Calculated properties

1. the reaction TiCpCl2* → TiCl2* + (Cp)* on Al-terminated Al3Ti(110): rev-vdW-DF2 (remark: DFT didn't follow the whole path; an earlier saddle may be higher) Ti-C separation at the saddle point for the dissociating bond 3.95 Å, magnitude of the imaginary frequency at the transition state in the rigid-slab approximation 66 cm⁻¹, Bader charge on the adsorbate in the transition state (net) -1.15 e, zero-point vibrational energy correction to the forward reaction barrier -0.07 eV
2. reaction Ti(CH3)2(Cp)* → Ti(CH3)2* + (Cp)* on Si-terminated C49-TiSi2(021) (axes a < c < b): rev-vdW-DF2 Ti-C separation at the saddle point for the dissociating bond 3.14 Å, magnitude of the imaginary frequency at the transition state in the rigid-slab approximation 45 cm⁻¹, Bader charge on the adsorbate in the transition state (net) -0.31 e, zero-point vibrational energy correction to the forward reaction barrier -0.08 eV
3. reaction Ti(CH3)* + H* → Ti* + CH4* on Al-terminated γ-TiAl(110): rev-vdW-DF2 (remark: the saddle is only one stage's, and another may be higher; DFT didn't follow the whole path) Ti-C separation at the saddle point for the dissociating bond 2.12 Å, length of the forming C-H bond in the transition state 1.54 Å, magnitude of the imaginary frequency at the transition state in the rigid-slab approximation 991 cm⁻¹, Bader charge on the adsorbate in the transition state (net) 0.23 e, zero-point vibrational energy correction to the forward reaction barrier -0.03 eV